Computed values

HfAl2O5 (amorphous), one N2 molecule, at one cell's bottleneck, in a ring of 4 Al, 1 Hf and 5 O atoms, centred 1.92 Å from the nearest atom of the undisturbed glass, closest contact N to Hf 2.29 Å by rev-vdW-DF2 on r2SCAN+rVV10 geometries (remark: not checked against measurements; a learned potential made the glass; for the intact gas, which may also react with the glass; counted from a lower form of the glass) → diffusion energy barrier ΔE_diff (top of the easiest pathway through the glass, with the lowest-energy site as zero) 2.38 eV
amorphous Nb2O5, one triplet O2 molecule by r2SCAN+rVV10 (remark: not checked against measurements; a learned potential made the glass; the search can miss sites where the gas takes an electron or reacts; in some cells what the saddle joins is unconfirmed, or the top is approximate, as no saddle converged, or a lower path may be missing, or counted from a lower form of the glass) → median diffusion activation energy E_D (5 cells, maximum along the most favourable pathway through the glass, measured from the most stable site) 1.75 eV, migration energy E_m including zero-point energy (highest point of the easiest path across the glass, relative to the most stable site, 5-cell median) 1.78 eV